Calculations on ordered Cd0.5Zn0.5S in P3m1, no. 156 with PBE yield a relative total energy (R3m phase taken as zero) of 1.31 meV/atom.
Calculations on GeSb2S4 in I-4m2, no. 119 with r2SCAN+rVV10 (remark: doubtful: it includes the strain energy of another functional's geometry) yield a relative total energy (R3m phase taken as zero) of 43.99 meV/atom.
With r²SCAN, we obtain for GeTe in F-43m a relative total energy (R3m phase taken as zero) of 315.6 meV/atom.
Calculations on zinc-blende SnC with LDA (remark: doubtful: it includes the strain energy of another functional's geometry) yield a relative total energy (R3m phase taken as zero) of 0.74 meV/atom.
With non-SCC DFTB (tight binding), we obtain for 2H-SiC in P63mc (started as wurtzite) a relative total energy (R3m phase taken as zero) of 8.96 meV/atom.
Calculations on SrTiO3 in P4mm with PBE (remark: doubtful: it includes the strain energy of another functional's geometry) yield a relative total energy (R3m phase taken as zero) of 0.25 meV/atom.
With PET-OMat-S (machine-learned potential), we obtain for BaTiO3 in Amm2 a relative total energy (R3m phase taken as zero) of 0.50 meV/atom.
Calculations on 2H-CdI2 in P-3m1 with SevenNet-l3i5+D3(BJ) (machine-learned potential) yield a relative total energy (R3m phase taken as zero) of -0.61 meV/atom.
With PBE, we obtain for CdSnO3 in Pnma, no. 62 (remark: doubtful: it includes the strain energy of another functional's geometry) a relative total energy (R3m phase taken as zero) of -195.3 meV/atom.
Calculations on AgInTe2 in I-42d, no. 122 with r²SCAN (remark: doubtful: it includes the strain energy of another functional's geometry) yield a relative total energy (R3m phase taken as zero) of -63.82 meV/atom.
Calculations on zinc-blende Si0.5Sn0.5 with LDA+SOC (remark: doubtful: it includes the strain energy of another functional's geometry) yield a relative total energy (R3m phase taken as zero) of -33.61 meV/atom.
With PBEsol, we obtain for MgCdTe2 in I-42d a relative total energy (R3m phase taken as zero) of 0.60 meV/atom.